α-quartz SiO2(10-10) with 7.6 vicinal silanols per nm², surface O atom (bonded to Si, and to Hf of the adsorbate; 0.5 Å below the adsorbate-free surface's top heavy atom) beside the adsorbed product of the step O-H* + HfCl4 → O-HfCl3* + HCl, adsorption density 0.76 nm⁻² by HSE06 ΔSCF on r2SCAN+rVV10 geometries (remark: its lab check passed, but had no case like this; the product may have lower forms) -> EB(O 1s) (adsorbate-free surface E_vac = 0, calibrated to one experimental line) 536.88 eV, ΔBE(O 1s) vs. the substrate peak -1.21 eV